Computed values

Task: estimate the PET-OMat-S (machine-learned potential) result for W₂IrCo in P4/mmm, #123.
Answer: bulk modulus 291 GPa

Q: What does SevenNet-0 (machine-learned potential) give for Al6N3P2As in Pm?
A: The bulk modulus is 100 GPa.